Computed values

tetragonal SnRa4 (space group P4/nbm, tetragonal)
functional: r2SCAN meta-GGA
magnetisation: 0.00 T

wurtzite AlSb (space group P63mc)
functional: a fit to the RPA's screening (on r2SCAN's bands)
inverse range of the screening: 1.13 Å⁻¹

cubic In2PdIr (space group Fm-3m, cubic)
functional: r2SCAN+rVV10
magnetic moment: 0.00 μB/atom

(10-10) hexagonal NbNaTe2 surface (space group P6_3/mmc, hexagonal)
functional: r2SCAN meta-GGA
surface energy: 0.45 J/m2

cubic BiCs3 (space group Fm-3m, cubic)
functional: r2SCAN+rVV10
bulk modulus: 12 GPa

Lu3SiSe2 (space group Immm), pair: Se Si
functional: a learned potential
cost of the cheapest exchange of two atoms by a learned potential, in cells that it relaxed and DFT didn't: 0.40 eV
height of the lowest other order in the smallest cells, or in any if it lies clearly below the crystal, by a learned potential, in cells that it relaxed and DFT didn't: 41 meV per atom

Mg3HgSe4 (space group P-43m)
functional: r2SCAN+rVV10
lattice thermal conductivity in its best direction at 300 K by the Boltzmann equation in r2SCAN: 3.09 W/(m K)

K3LiFeH6 (space group R-3c)
functional: r2SCAN+rVV10
magnetic moment: 0.00 μB/atom